compound; system; functional; remark; result
3C polytype of SiC (F-43m) in which arsenic substitutes for 1.56% of the silicon atoms (7.6×10²⁰ dopants per cm³); periodically repeated neutral dopants, lattice constants fixed at the undoped r2SCAN values, no SOC; r²SCAN; not checked against measurements; "ΔEV on doping (host-core aligned) -0.025 eV; Bloch character retained by the valence band edge 99 %; percentage contribution of arsenic to the valence band maximum (VBM) 0.2 %; change in CBM energy due to doping, with the host atom cores as reference -0.036 eV; band-unfolding weight of the CBM state 100 %; As-projected weight of the conduction-band edge 2.1 %"
Si3Ge (P-4m2) with Sn on 12.5% of the Ge sites (1.5×10²¹ cm⁻³); ordered alloy, periodic array of neutral dopants, at the undoped r2SCAN lattice, no spin-orbit coupling; LAK on r²SCAN geometries; not checked against measurements; "ΔEV on doping (host-core aligned) 0.061 eV; Bloch character retained by the valence band edge 97 %; percentage contribution of tin to the valence band maximum (VBM) 7.5 %; change in CBM energy due to doping, with the host atom cores as reference -0.014 eV; band-unfolding weight of the CBM state 98 %; Sn-projected weight of the conduction-band edge 6.0 %"
InGaZnO4 (R3m) with Be on 6.25% of the Zn sites (7.7×10²⁰ cm⁻³); crystal with Ga and Zn in separate layers, periodic array of neutral dopants, at the undoped r2SCAN lattice, no spin-orbit coupling; r²SCAN; not checked against measurements; "ΔEV on doping (host-core aligned) -0.033 eV; Bloch character retained by the valence band edge 88 %; percentage contribution of beryllium to the valence band maximum (VBM) 0.1 %; change in CBM energy due to doping, with the host atom cores as reference 0.007 eV; band-unfolding weight of the CBM state 100 %; Be-projected weight of the conduction-band edge 0.3 %"
InAs:O (F-43m, N_O = 5.6×10²⁰ cm⁻³, 3.12% of As sites); periodically arranged neutral impurities, cell dimensions from r2SCAN+rVV10 for the undoped crystal, no spin-orbit interaction; TASK on r²SCAN geometries; "not checked against measurements; its carriers are neither clearly free nor bound"; "ΔEV on doping (host-core aligned) -0.067 eV; Bloch character retained by the valence band edge 92 %; percentage contribution of oxygen to the valence band maximum (VBM) 0.9 %"
2H-MoSe2 (P63/mmc) substitutionally doped with vanadium to 5.0×10²⁰ cm⁻³ (3.12% of the molybdenum sites); layered bulk, neutral dopants in a periodic supercell, undoped r2SCAN+rVV10 lattice parameters, without SOC; TASK on r²SCAN+rVV10 geometries; not checked against measurements; "ΔEV on doping (host-core aligned) 0.073 eV; Bloch character retained by the valence band edge 95 %; percentage contribution of vanadium to the valence band maximum (VBM) 6.1 %; change in CBM energy due to doping, with the host atom cores as reference 0.027 eV; band-unfolding weight of the CBM state 99 %; V-projected weight of the conduction-band edge 1.7 %"
InP:S (F-43m, N_S = 7.3×10²⁰ cm⁻³, 3.7% of P sites); periodically arranged neutral impurities, cell dimensions from r2SCAN+rVV10 for the undoped crystal, no spin-orbit interaction; r²SCAN; not checked against measurements; "ΔEV on doping (host-core aligned) -0.066 eV; Bloch character retained by the valence band edge 97 %; percentage contribution of sulfur to the valence band maximum (VBM) 1.1 %; change in CBM energy due to doping, with the host atom cores as reference -0.146 eV; band-unfolding weight of the CBM state 92 %; S-projected weight of the conduction-band edge 3.0 %"
GaAs:Si (F-43m, N_Si = 6.9×10²⁰ cm⁻³, 3.12% of As sites); periodically repeated neutral dopants, lattice constants fixed at the undoped r2SCAN values, no SOC; TASK on r²SCAN geometries; not checked against measurements; "ΔEV on doping (host-core aligned) 0.112 eV; Bloch character retained by the valence band edge 97 %; percentage contribution of silicon to the valence band maximum (VBM) 3.6 %; change in CBM energy due to doping, with the host atom cores as reference 0.083 eV; band-unfolding weight of the CBM state 93 %; Si-projected weight of the conduction-band edge 0.5 %"
ZnO (P63mc) with Si on 2.78% of the Zn sites (1.2×10²¹ cm⁻³); periodic array of neutral dopants, at the undoped r2SCAN lattice, no spin-orbit coupling; TASK on r²SCAN geometries; not checked against measurements; "ΔEV on doping (host-core aligned) -0.008 eV; Bloch character retained by the valence band edge 81 %; percentage contribution of silicon to the valence band maximum (VBM) 0.0 %; change in CBM energy due to doping, with the host atom cores as reference -0.191 eV; band-unfolding weight of the CBM state 98 %; Si-projected weight of the conduction-band edge 1.0 %"